When Zn on Al's site near the interface of amorphous Al2O3 on amorphous InGa3Zn2O8 (2.0 Å into the amorphous Al2O3 from interface 2, at a site bonded to 4 O) is calculated with TASK (remark: one site in one model; a metastable level in HSE06; the same calculation in HSE06 missed its lab check), the defect level (0/-1) above E_V of a-InGa3Zn2O8 is 0.53 eV.
We ran HSE06 on Sn on Ga's site near the interface of amorphous HfO2 on amorphous InGa3Zn2O8 (1.2 Å into the amorphous InGa3Zn2O8 from interface 1) (remark: one site in one model; one charge is only metastable; the glass itself may hold the carrier; includes a wider rearrangement of the stack; this method missed its lab check) and found that its defect level (+1/-1) above E_V of a-InGa3Zn2O8 is 3.82 eV and its defect level (0/-1) above E_V of a-InGa3Zn2O8 is 3.03 eV.